YGe2TaO8 [I-4m2] was studied in GAM, where its electron effective mass equals 1.91 mₑ.

Within LDA, PtLi2K2O4 [#12] (+1% [001] uniaxial strain, lateral dimensions fixed) is found to have a theoretical energy gap of 1.24 eV.

CaSr2Te3 [#164] was studied in r2SCAN, where its ΔH_f equals -2.00 eV/atom.

ordered Mg0.25Cd0.25Zn0.5Te0.25Se0.75 [#8] (shear strain of +0.75% between the [010] and [001] directions) was studied in r2SCAN, where its mean nearest-neighbor separation equals 2.530 Å, its smallest first-neighbour distance of zinc equals 2.465 Å and its maximum first-shell bond length around zinc equals 2.638 Å.

Within PET-OMat-S (machine-learned potential), ZnRuSr [#187] is found to have a compression modulus of 57 GPa.

HfVS3Se [#156] was studied in rVV10, where its minimum optical phonon frequency ω_min at the Γ point (imaginary modes negative) equals 27.57 1/cm.

RhKSe2 [#166] was studied in PET-OMat-S (machine-learned potential) (remark: without LO-TO splitting), where its highest-frequency Γ mode without LO–TO splitting equals 221 1/cm.

Within r2SCAN, Ag3Pt2Y [#44] is found to have a mass density of 12.01 g/cm3, a mean nearest-neighbor separation of 2.802 Å, a unit-cell parameter a of 5.292 Å, a cell length b of 5.508 Å, a lattice parameter c of 7.617 Å and an average Ag-site bond length (first coordination sphere) of 2.976 Å.